- a-HfO<sub>2</sub> between platinum (111) contacts, interstitial O (2.9 Å into the electrode from the electrode's outer plane; nearest its centre are O at 0.0 Å, Pt at 2.0 Å and Pt at 2.0 Å) in a stack: PBEsol on r2SCAN geometries (remark: atoms' shifts narrowly missed their lab check; one small model of the interface; the stack has a lower, rebuilt form; includes a wider rearrangement of the stack) defect-induced initial-state Pt 4f binding-energy shift averaged over 2 atoms 2.0 Å from the defect center (lower-valued of 2 site types at that distance) 0.33 eV, defect-induced Pt 4f XPS binding energy shift in the initial-state approximation for the one atom of the higher-valued of 2 types located 2.0 Å from the center of the defect 0.43 eV, defect-induced initial-state ΔE<sub>B</sub>(Pt 4f) for one atom at a distance of 2.1 Å from the defect center 0.26 eV, defect-induced initial-state ΔE<sub>B</sub>(Pt 4f) for one atom at a distance of 3.1 Å from the defect center 0.02 eV, defect-induced initial-state Pt 4f binding-energy shift averaged over 5 atoms 3.2 Å from the defect center (lower-valued of 2 site types at that distance) -0.05 eV, defect-induced Pt 4f XPS binding energy shift in the initial-state approximation for the one atom of the higher-valued of 2 types located 3.2 Å from the center of the defect -0.02 eV